DFT results

compound & symmetry & case & theory & remark & result \\
\hline
AlBN2 & P-4m2 & neutral N vacancy (next to 4 Al), supercell of 32 atoms & DD-r2SCANH & - & computed gap between filled and empty levels 2.141 eV; net spin moment of the cell 1 μB; largest spin moment on one atom 0.086 μB \\
VNi5In & P4/mmm & neutral Ni vacancy (12-fold site), supercell of 28 atoms & DFT-r2SCAN & - & density of states within about 0.4 eV of the Fermi level 0.665 states/eV per atom \\
(100)-oriented dicalcium plumbide surface & Pnma & 7.4-Å-thick slab & DFT-PBEsol & - & surface energy 0.70 J/m2 \\
(110)-oriented ordered Ba0.5Sr0.5Al surface & Cmcm & 4.4-Å-thick slab & MS1 & doubtful: it includes the strain energy of another functional's geometry & surface energy 0.60 J/m2 \\
SrCaRu4Ga10 & C2/m & - & LDA (VWN) & - & density of states within about 0.4 eV of the Fermi level 0.504 states/eV per atom \\
(0001)-oriented MgMn2F6 surface & R-3 & 10.1-Å-thick slab & SCAN+rVV10 & - & net magnetic moment 1.11 μB/atom \\
RhCoZnAl & F-43m & (110) surface, 6.2 Å film & HSE12s & doubtful & density of states within about 0.2 eV of the Fermi level 0.333 states/eV per atom; spin polarisation near the Fermi level -15.25 % \\
NbTe4 & C2/c & Fe substituting for Nb, 1 in 6 & DFT-PBEsol & - & substitution energy 2.56 eV \\
NiIn2GeO6 & R3 & Ge-site Fe, 1 out of 4 & DFT-r2SCAN & - & computed widest gap near the Fermi level 0.672 eV; computed gap between filled and empty levels 0.000 eV \\
Nb8Rh & I4/mmm & - & TM & doubtful: it includes the strain energy of another functional's geometry & formation energy -0.14 eV/atom \\
SrV4O10 & P-1 & vanadium-site Na (site 2 of 4), 1 out of 8 & r2SCAN+D3(BJ)-ATM & - & net spin moment of the cell 0.000 μB; largest spin moment on one atom 0.883 μB \\
spinel CdRh2O4 & - & neutral Rh vacancy, supercell of 28 atoms & mBJ & - & net spin moment of the cell 3 μB; largest spin moment on one atom 0.314 μB \\